Calculated properties

formula & symmetry & case & theory & remark & result \\
\hline
the reaction SiH2N(C(CH3)(NCH3))(CH3)* → Me-amd* + SiH2* on Ru(10-11) & - & Me-amd: N,N'-dimethylacetamidinate & rev-vdW-DF2 & - & nitrogen-silicon distance in the activated complex (bond being broken) 2.62 angstrom; rigid-slab imaginary frequency at the first-order saddle point, given as a positive number 173 cm⁻¹; Bader charge on the adsorbate in the transition state (net) -0.28 e; ΔE$_{ZPE}$‡ for the forward reaction -0.04 eV \\
reaction Rh(EtCp)* + H* → Rh* + EtCpH* on Rh(111) & - & EtCpH: 1-ethylcyclopentadiene & r²SCAN+rVV10//rev-vdW-DF2 & this method puts whole depositions too far uphill; the slab's lower magnetic state isn't used & reaction energy E$_{rxn}$, non-interacting separate adsorbates 0.81 eV \\
hydroxyl-covered wurtzite-type ZnO(0001) bearing 5.6 bridge-bonded OH groups per square nanometer & - & surface Zn atom (bonded to 4 O; 1.3 Å below the adsorbate-free surface's top heavy atom; one of 2 alike) beside the adsorbed product of the step O-ZnEt* + O3 → O-Zn(OOOEt)* (earlier: ZnEt2 binds at O-H and loses Et as C2H6), coverage 0.92 per nm² & r²SCAN ΔSCF on r²SCAN+rVV10 geometries & its lab check passed, but had no case like this; the slab has an unscreened polarization field; the slab's own field lowers the top's lines by roughly 0.2 eV against the substrate's; the product may have lower forms & Zn 2p3/2 chemical shift referenced to the substrate's own Zn 2p3/2 line 0.37 eV; initial-state term of ΔE$_B$(Zn 2p3/2) relative to the substrate line 0.27 eV \\
a-InGaZnO$_4$ (cooling rate 3 K/ps) & - & O atom (bonded to 2 In, 1 Ga and 1 Zn; 3.68 Å from the defect) at an O vacancy (charge 0; the missing O was bonded to 1 In, 1 Ga and 2 Zn; nearest metals Ga at 1.6 Å, Zn at 1.9 Å, Zn at 2.5 Å, In at 2.5 Å and Ga at 3.5 Å) & r2SCAN & such values missed their lab check; a learned potential made the glass & ¹⁷O QCC (C_Q) -3.14 MHz; electric field gradient asymmetry parameter 0.84 \\
amorphous indium gallium zinc oxide (In:Ga:Zn = 1:1:2 in atomic ratio) with interstitial hydrogen & - & 162-atom sample no. 3 & r2SCAN & a learned potential made the glass; not checked against measurements & all-O-site mean energy relative to the global minimum found, q = +1 0.79 eV; std. dev. of E over all O sites, charge state +1 0.39 eV \\
amorphous phase of In-Ga-Zn-O with 2:3:1 cation stoichiometry & - & Zn atom (bonded to 4 O; 3.14 Å from the defect) at an O vacancy holding two H (charge 0; as two H on metals; the missing O was bonded to 1 In and 2 Ga; nearest metals Ga at 1.8 Å, In at 2.1 Å, Ga at 2.5 Å, Zn at 3.3 Å and Ga at 3.4 Å) & HSE06 on r²SCAN geometries & such values missed their lab check; a learned potential made the glass & ⁶⁷Zn quadrupolar coupling constant C_Q 16.4 MHz \\
hydroxylated monoclinic HfO2(-111), with 2.3 terminal OH and 2.3 bridging OH per nm² & - & C atom (bonded to H, C and S; one of 2 alike) of intact adsorbed thiophene, coverage 0.76 per nm² & PBEsol ΔSCF on r²SCAN+rVV10 geometries & its lab check passed, but had no case like this & E$_B$(C 1s) (adsorbate-free surface E$_{vac}$ = 0, calibrated to one experimental line) 290.09 eV \\
second transition state in the aqueous cleavage of the Si-Si bond of Si(SiH3)2(OH)-SiH3 (a cluster model of silicon) by HF2⁻ & - & 2 further explicit waters, etchant at 1 mol/L, associative path; at this point: Si-Si breaks & ωB97M-V/SMD//B3LYP-D4 & - & Wiberg bond index (WBI) for the Si-Si bond to the departing group 0.06; intrinsic atomic orbital partial charge on the central silicon atom 1.11 e; intrinsic atomic orbital (IAO) charge of the departing silicon -0.26 e \\
the reaction Si2H6* + Br* → SiH3SiH2* + HBr* on Si-terminated ZrSi2(021) (axes c < a < b) & - & - & RPBE//rev-vdW-DF2 & a pose with a barely broken bond is lower; probably too high; only an estimate, as no saddle converged & reaction barrier referenced to the separately adsorbed reactants 0.76 eV \\
a Si dangling bond (backed by two Si and one O) near the interface of Al2O3 on Si(001) & - & 0.6 Å into the Si from interface 1, the upper (001) face of Si against Al2O3, total charge 0, reaction: Si-H + H2O → Si-OH + H2 & HSE06 + transition-state theory with a kT/h prefactor & one path at one site in one model; not checked against measurements & log10(k$_{forward}$ [s⁻¹]), ZPE included, at 125 °C -2.3; log10(k$_{forward}$ [s⁻¹]), ZPE included, at 400 °C 4.1; log10 k$_r$ (s⁻¹, ZPE-corrected, T = 125 °C) -3.1; log10 k$_r$ (s⁻¹, ZPE-corrected, T = 400 °C) 3.7 \\
O vacancy with added N near the HfO$_2$/Si(001) interface & - & 0.3 Å into the amorphous HfO2 from interface 1, the upper (001) face of Si against HfO2 & r2SCAN & one site in one model; the defect moves or rebonds away from this site; a nearby site is lower; not checked against measurements & nitrogen binding energy referenced to the free atom for a Fermi level in the middle of the silicon band gap (positive when bound) 7.08 eV; binding energy referenced to a single N atom in vacuum (n-type limit with E$_F$ at the Si CBM, positive for exothermic binding) 7.46 eV \\
single Mo adatom on Ti-substituted Ta(110) (Ti in 1/4 of the top layer) & - & - & RPBE & not checked against measurements; the added element's arrangement is assumed & hopping diffusion barrier E$_{hop}$ along the lowest-barrier direction 0.664 eV \\
Al1 Au2 Ti1 & Fm-3m, No. 225 & - & RPBE & the lattice has imaginary phonons at 295 K in one or more functionals & cell parameter a 6.508 angstrom \\
Au & Fm-3m & free-standing 1.75 nm thick (110) film, 12 atomic layers, 300 K, current along [1-10] & RPBE on rescaled r²SCAN geometries & not checked against measurements & Sharvin conductance per unit width with E$_F$ shifted by -0.2 eV 19.4 G₀/nm; Sharvin conductance per unit width with E$_F$ shifted by -0.1 eV 19.5 G₀/nm; Sharvin conductance per unit width with E$_F$ shifted by +0.1 eV 20.4 G₀/nm; Sharvin conductance per unit width with E$_F$ shifted by +0.2 eV 20.5 G₀/nm \\
tetragonal rutile SnO$_2$ & - & Al$_{\mathrm{Sn}}$ center, charge 0, spin 1/2, about C2v symmetry, nucleus: O with 1 Al at 2.12 Å and 2 Sn at 2.21 Å, with the most spin & r²SCAN on HSE06 geometries & - & ¹⁷O quadrupole coupling constant -8.29 MHz; local spin population from Voronoi analysis 0.674 electrons \\
oxygen-deficient Al-doped rutile TiO$_2$ (2 Ti-site Al and 1 O vacancy in 8 f.u.) & - & lowest arrangement found, (100) film at +1% biaxial strain, space group P1, the ideal rutile cell's axes, single domain at 0 K and fixed strain & LDA & the same calculation in r2SCAN+rVV10 missed its lab check; undoped rutile TiO2 comes out much too soft & lowest principal static dielectric constant 28.6; intermediate principal static dielectric constant 32.5; largest principal static dielectric constant 77.5 \\